HfO₂ (polar orthorhombic Pca2₁) doped with Pr on 6.25% of the cation sublattice and charge-balanced by vacancies on 1.56% of O sites (stress-free, one quasi-random Hf30Pr2O63 cell, single domain, axis 1 the long one and 3 along the polarization as counted from fluorite) was studied in HSE06 (remark: not checked against measurements), where its elastic constant C11 equals 341 GPa, its elastic constant C22 equals 388 GPa, its elastic constant C33 equals 386 GPa, its elastic constant C23 equals 125 GPa, its elastic constant C13 equals 100 GPa and its elastic constant C12 equals 132 GPa.

Within rev-vdW-DF2 on r2SCAN+rVV10 geometries, one Mo atom on free-standing monolayer 1T-SnS2 with two S vacancies, one in each face and as close as they can be (remark: the same calculation in r2SCAN+rVV10 missed its lab check; a lower state that displaces an atom of the sheet isn't counted) is found to have a binding energy (at its deepest site, against the free atom, positive if bound) of 5.62 eV and an energy relative to an adatom on the pristine sheet (at its deepest site) of -0.88 eV.

gaseous ZrCl(NH2)3 (name: triamidochlorozirconium) was studied in CCSD(T)//ωB97X-D3(BJ) (remark: not checked against measurements), where its vertical ionization energy equals 9.67 eV and its adiabatic ionization energy equals 8.70 eV.

Within ωB97M-V on a saddle from the learned potential OrbMol-v2, the oxidative addition MoCl₄(g) + H₂(g) → MoH₂Cl₄(g) (remark: not checked against measurements; DFT didn't confirm this saddle) is found to have a transition-state electronic energy relative to the separated reactants (triplet path) of 264.5 kJ/mol.

Within rev-vdW-DF2, H atom transfer from adsorbed CH₂C(C)CH₂ to the Al-terminated RuAl(100) surface, leaving CH₂C(C)CH* is found to have a C-H distance in the transition state (breaking bond) of 1.60 Å, a magnitude of the transition state's imaginary frequency (rigid slab) of 960 cm-1, a net Bader charge on the adsorbate in the transition state of -2.97 e and a zero-point correction to the forward barrier of -0.19 eV.

Within rev-vdW-DF2, BF₂* dissociation to BF* + F* at the (111) surface of rhodium (remark: not checked against measurements) is found to have a reaction energy (each species adsorbed separately) of 0.46 eV.

Within r2SCAN+rVV10, a free-standing (110) film of 6 cation layers cut from tetragonal (P42/nmc) ZrO2 (indexed on a 3.6 × 3.6 × 5.2 Å cell, with 3 H2O taken up on each face per 26 Å² cell) (remark: not checked against measurements) is found to have a mean bond length in cation layer 1 (counted from the surface, mean of both faces) of 2.201 Å, a mean bond length in cation layer 2 (counted from the surface, mean of both faces) of 2.137 Å and a mean bond length in cation layer 3 (counted from the surface, mean of both faces) of 2.161 Å.

The reaction O-H* + Ti(NMe2)4 → O-Ti(NMe2)3* + HNMe2 (Ti(NMe2)4 = tetrakis(dimethylamido)titanium) on amorphous Al₂O₃ with 7.2 OH/nm² (1.11 nm² cell) was studied in r2SCAN+rVV10 (remark: one patch of a glass that a learned potential made; other bonds change too; the slab has a lower form), where its Bader charge of the reacting Ti atom at the transition state equals 2.09 e and its Bader charge of the reacting N atom at the transition state equals -1.22 e.

Within optB88-vdW//rev-vdW-DF2, the reaction Sc(Me-amd)3* + H* → Sc(Me-amd)2* + HMe-amd* on Al/Sc-terminated Al3Sc(111) (HMe-amd: N,N'-dimethylacetamidine, Me-amd: N,N'-dimethylacetamidinate) (remark: the same calculation in rev-vdW-DF2 missed its lab check; the saddle is only one stage's, and another may be higher; DFT didn't follow the whole path) is found to have an activation barrier from the separately adsorbed reactants of 1.36 eV.

The reaction [C4H9S]* + MoCl5 → Cl* + [C4H9S]MoCl4 at a full inhibitor layer of butanethiol (bound by BuSH → C4H9S* + H*; 5.1 per nm²), less one molecule per cell, on bare C54-TiSi₂(001) slab (1.57 nm² cell) was studied in optB88-vdW//r2SCAN+rVV10 (remark: not checked against measurements; the slab has a lower form), where its reaction energy (from the separated reactants to the separated products) equals 0.44 eV.

the reaction (CH3)2NNH2* → N(CH3)2* + NH2* on Ru(0001) precovered with 1.9 (EtCp) per nm² (1.59 nm² cell) was studied in harmonic transition-state theory on r2SCAN+rVV10//rev-vdW-DF2 (remark: the same calculation in rev-vdW-DF2 missed its lab check on clean surfaces' barriers; may be too fast, as any rise to the separated fragments isn't counted), where its log10 of the forward rate constant in s⁻¹ (200 °C) equals 10.3, its log10 of the forward rate constant in s⁻¹ (300 °C) equals 10.8 and its log10 of the forward rate constant in s⁻¹ (400 °C) equals 11.1.

Within ωB97M-V//r2SCAN+rVV10, the reaction Mo(PhEt)2 → Mo(PhEt)* + PhEt (Mo(PhEt)2 = bis(ethylbenzene)molybdenum) on methylated amorphous SiO₂ with 2.8 Si-CH₃/nm² and 1.4 OH/nm² (model of SiOCH) (1.45 nm² cell) (remark: not checked against measurements; one patch of a glass that a learned potential made; the slab may have a lower form) is found to have a reaction energy (from the separated reactants to the adsorbed products) of 1.36 eV, a reaction energy (from the separated reactants to the separated products) of 2.18 eV and a desorption energy of the gaseous product of 0.82 eV.

An O atom (bonded to 1 Ga and 2 Zn; 2.69 Å from the defect) at an O vacancy holding one H (charge +1; as H on metal; the missing O was bonded to 2 In and 1 Ga; nearest metals Ga at 1.9 Å, In at 2.4 Å, In at 2.9 Å, Zn at 3.3 Å and Zn at 4.0 Å) in low-density amorphous InGaZnO₄ (4.75 g/cm³) was studied in LAK on r2SCAN geometries (remark: such values missed their lab check; a learned potential made the glass), where its quadrupole coupling C_Q of ¹⁷O equals -3.89 MHz.

Within HSE06, Mn on Se's site in free-standing monolayer 2H-WSe2 is found to have a most stable charge with Fermi level in mid gap of 0.00 e, a highest stable charge of 1 e and a lowest stable charge of -1 e.

Na migration by the interstitial mechanism in WC in P-6m2 was studied in optB86b-vdW on r2SCAN geometries (remark: not checked against measurements), where its migration barrier (along [001]) equals 1.92 eV, its migration barrier (in all three dimensions) equals 1.92 eV and its solution energy at the highest saddle (against bulk Na) equals 13.28 eV.

Within scalar-relativistic r2SCAN, an isolated pair of neutral Os and Au atoms (lowest electronic state found, positive if the Au end is positive) is found to have a dipole moment (0.45 Å apart) of 0.22 D, a dipole moment (0.5 Å apart) of -1.46 D, a dipole moment (0.6 Å apart) of -3.29 D, a dipole moment (0.7 Å apart) of -2.37 D, a dipole moment (0.8 Å apart) of -1.42 D and a dipole moment (0.9 Å apart) of -1.06 D.

an InSe monolayer on a polar single-layer α-In₂Se₃ substrate (1×1 on 1×1 cells, the polar layer strained to fit, the polar layer's dipole away from InSe, which lies on its sixfold side) was studied in rev-vdW-DF2 (remark: not checked against measurements), where its interlayer binding energy equals 17.22 meV/Å², its interlayer spacing between the facing atomic planes equals 2.910 Å and its electrostatic potential step (vacuum above minus below) equals -1.017 V.

The etch step (*Si)GeF3 + *Si-F → *Si + *Si + GeF4(g) (GeF4 leaving, with a neighbour's F; once the site has reacted with 2 F2) on Si₀.₅Ge₀.₅(100)-(2×1) with one F per dimer atom (at a site where one Ge atom starts bonded to F at 1.70, F at 1.74, F at 1.75, Si at 2.38 Å, 1.22 nm² cell) was studied in RPBE//r2SCAN+rVV10 (remark: r2SCAN+rVV10 missed its lab check on barriers; a higher saddle may lie on the way; a lower path may exist; one random arrangement of the alloy; other bonds change too; the saddle covers only a later part of the step; the saddle covers only part of the step), where its reverse barrier (from an intermediate) equals 0.74 eV.

a metal–ferroelectric–metal stack (P4mm KNbO₃ (001) film, IrAl (001) electrodes with Ir termination, short-circuited) (17 cation planes thick, ending in KO, CsCl-type IrAl strained to fit the film, abrupt single-domain model) was studied in LDA on r2SCAN+rVV10 geometries (remark: the same calculation in r2SCAN+rVV10 missed its lab check; the electrode is strained by up to 6.1%; sensitive to the k-mesh; carriers spilled into the film in r2SCAN+rVV10, so barriers and fields reflect a pinned band edge, not the interface; includes any change in the interface's bonding), where its change in the electron barrier on polarization switching (pointing away from the electrode minus toward it) equals 0.66 eV.

The band of the Ge-H stretch of GeH bonded to three Ge (2 modes per cell) at the reacting site after the step PH3(g) → PH2* + H* (at two bonded surface atoms (bare Ge and bare Ge)) on otherwise H-terminated Ge(110) (1.4 nm² cell) was studied in r2SCAN+rVV10 (remark: not checked against measurements; this method's intensities are noisy on Si and Ge, and weak ones by twofold or more; the product may have lower forms), where its infrared intensity (per cell, field normal to the surface) equals 26 km/mol.

Within PBE0-D3(BJ), the gas-phase reaction Sc(MeCp)3 + H2O → Sc(MeCp)2(OH) + MeCpH is found to have a magnitude of the transition state's imaginary frequency of 1137 cm-1, a O-H distance in the transition state (breaking bond) of 1.292 Å, a Sc-C distance in the transition state (breaking bond) of 3.203 Å, a C-H distance in the transition state (forming bond) of 1.362 Å and a Sc-O distance in the transition state (forming bond) of 2.062 Å.

Within r2SCAN, cubic boron monoarsenide in F4̄3m (in tension along [111], other stresses relaxed) is found to have a shortest B-As distance (among the unstrained crystal's neighbours, at the highest stress) of 2.08 Å and a longest B-As distance (among the unstrained crystal's neighbours, at the highest stress) of 2.42 Å.

Within rev-vdW-DF2, the band of the bend of SiH bonded to three Si (mixed with the Si-N stretch of NH2 bonded to Si; 7 modes per cell) at the reacting site after the step N-H* + HfCl4 → N-HfCl3* + HCl on Si(100)-(2×1) surface made up of H–Si–Si–NH₂ dimers with all NH₂ groups on one side of the row (1.2 nm² cell) (remark: the product may have lower forms; less sure, as it couples to atoms that were held) is found to have a harmonic wavenumber (intensity-weighted mean) of 596 cm-1.

Within harmonic transition-state theory on r2SCAN+rVV10//rev-vdW-DF2, the decomposition of surface-bound CH₃NH₂ to surface-bound CH₃ and NH₂ on aluminum-terminated Al₃Ti(110) (remark: the same calculation in rev-vdW-DF2 missed its lab check on barriers; may include the slab's own magnetism) is found to have a log10 of the forward rate constant in s⁻¹ (200 °C) of -4.4, a log10 of the forward rate constant in s⁻¹ (300 °C) of -1.1, a log10 of the forward rate constant in s⁻¹ (400 °C) of 1.2, a log10 of the backward rate constant in s⁻¹ (300 °C, per site at unit coverages) of -7.8 and a log10 of the reaction probability per collision from the gas (300 °C) of -8.2.